Simulation summary

With transition-state theory on rev-vdW-DF2//r2SCAN+rVV10 (no better than guessing on published processes), we obtain for the initial uptake of bis(ethylcyclopentadienyl)ruthenium after the inhibitor aniline (100 Pa; a full layer wherever it stays) on bare Co(0001) surface versus a methylated amorphous SiO₂ surface used to model SiOCH, with 2.8 Si-CH₃ and 1.4 OH per nm² (precursor at 10 Pa) (remark: this method missed its lab check on sticking probabilities; first steps on ideal surfaces, not a film's selectivity; one patch of a glass that a learned potential made; the slab may have a lower form; this approach missed its lab check on selectivity; uptake on Co(0001) may be too high; uptake on SiOCH is rough) a log10[uptake rate on Co(0001) / uptake rate on SiOCH] at 250 °C of 11.7 and a log10[uptake rate on Co(0001) / uptake rate on SiOCH] at 350 °C of 9.1.